First-principles data

## ordered W0.375Mo0.625 in Cmm2, orthorhombic, uniaxial strain ε = +3.6% along [100]
TPSS results
DOS near EF (about ±0.2 eV): 0.619 states/eV per atom

## Ca2O6TaTi in I4/m, tetragonal
r²SCAN results
DOS near EF (about ±0.2 eV): 0.246 states/eV per atom

## Ca3CdIn3Pb in R-3m, rhombohedral
PBEsol results
DOS near EF (about ±0.2 eV): 0.578 states/eV per atom

## IrPd2Ti in Fm-3m, cubic
optB88-vdW results
DOS near EF (about ±0.2 eV): 0.896 states/eV per atom
average Fermi velocity: 2.868 10⁵ m/s

## C2NNb3Ta3 in P3, trigonal
r²SCAN results
DOS near EF (about ±0.2 eV): 0.315 states/eV per atom

## Ag3Li in I4/mmm, tetragonal, biaxially strained by +0.5% in the (001) plane
SCAN results
DOS near EF (about ±0.2 eV): 0.278 states/eV per atom
average Fermi velocity: 11.27 10⁵ m/s

## C2SiW in P3m1, trigonal, biaxially strained by -2% in the (0001) plane
PBEsol results
DOS near EF (about ±0.2 eV): 0.410 states/eV per atom

## ordered Hf0.5Ti0.5W2 in F-43m, cubic
r²SCAN results
DOS near EF (about ±0.2 eV): 0.378 states/eV per atom

## Cu3Fe2Ni5 in P4/mmm, tetragonal
PBE results
DOS near EF (about ±0.2 eV): 1.030 states/eV per atom
spin polarization near the Fermi level: -57.63 %
largest atomic spin magnetic moment: 2.898 Bohr magnetons

## CaGa2Zn2 in P4/nmm, tetragonal
AM05 results
DOS near EF (about ±0.2 eV): 0.321 states/eV per atom

## rock-salt AgF in Fm-3m, -2.4% uniaxial strain along [001]
LDA results
remark: doubtful
DOS near EF (about ±0.2 eV): 0.242 states/eV per atom

## CNZr3 in R3c, rhombohedral, biaxially strained by +3.6% in the (0001) plane
PBEsol results
DOS near EF (about ±0.2 eV): 0.815 states/eV per atom